First-principles data

GeNiTa<sub>2</sub>(001) slab in P2<sub>1</sub>/m, 13.1 Å film | HSE12 | density of states within about 0.2 eV of the Fermi level: 0.404 states/eV per atom
SSc<sub>3</sub>Se<sub>2</sub>(001) slab in Immm, 5.7 Å film | HISS | density of states within about 0.2 eV of the Fermi level: 0.372 states/eV per atom
Cu<sub>2</sub>NiSc<sub>3</sub>(010) slab in Cmmm, 20.2 Å film | r²SCAN | density of states within about 0.2 eV of the Fermi level: 0.730 states/eV per atom
Sc6RuGe2 in P-62m, (10-10) surface, 18.7 Å film | N12 | density of states within about 0.2 eV of the Fermi level: 0.911 states/eV per atom
AlCuGa(101) slab in P4/nmm, 9.9 Å film | PBEsol | density of states within about 0.2 eV of the Fermi level: 0.466 states/eV per atom
Ba3Ge4 in Immm | optB88-vdW | density of states within about 0.2 eV of the Fermi level: 0.539 states/eV per atom
AuCuHfZn(110) slab in F-43m, 4.5 Å film | r²SCAN | density of states within about 0.2 eV of the Fermi level: 0.539 states/eV per atom
MoPd4 in R-3m, (10-11) surface, 7.1 Å film | HSE06 (remark: doubtful) | density of states within about 0.2 eV of the Fermi level: 0.928 states/eV per atom